crystal & space group & case & method & remark & result \\
\hline
ordered PtGe$_{0.25}$Si$_{0.75}$ & R3m & - & MACE-MPA-0 (machine-learned potential) & - & lowest zone-center optical phonon frequency (negative if imaginary) -66.62 cm^-1 \\
ordered WSe$_{1.5}$S$_{0.5}$ & - & nanosheet, both in-plane lattice constants changed by +2.4% & DFT (PBE) & doubtful & ionization potential (IP) 5.12 eV \\